crystal & system & theory & Mo(central)–O(leaving) Wiberg index & central Mo atomic charge (IAO) [e] & leaving O atom charge (IAO) [e] & Mo-Cl WBO (newly formed bond) \\
\hline
the second intermediate in the aqueous cleavage of the Mo-O bond of MoO2(OH)-OMoO2OH (a cluster model of MoO3) by HCl & 3 further explicit waters, etchant at 1 mol/L, its parts already together, a path on which the metal first binds the new group; at this point: with the bond whole and a new group other than water on the metal & ωB97M-V/SMD//B3LYP-D4 & 0.45 & 1.77 & -0.80 & 0.68 \\